PET-OMat-S (machine-learned potential) gives the point defect In(Ge) (4-fold site) in GaNi4Sc2Ge3 (#115) (on 1 of 12 sublattice sites) a substitutional energy of 0.93 eV.

HISS predicts that the L12 AlPt3 (311) surface (film thickness 7.0 Å) has an electronic density of states near the Fermi level (within about 0.2 eV) of 0.407 states/eV per atom.

PBEsol gives N substituting for O in antiperovskite Rb3AuO (Pm-3m) (1 in 7) (remark: doubtful: the moment doesn't fit the electron count, so bands are partly filled on this k-mesh) a total magnetic moment per cell of 1.301 μB and a largest local spin magnetic moment μ_spin of 1.156 μB.

PBEsol predicts that a (10-10) film of Y2Pt4InAl (about 8 Å thick, with Ni for the outermost Pt) has an electronic density of states near the Fermi level (within about 0.2 eV) of 0.661 states/eV per atom.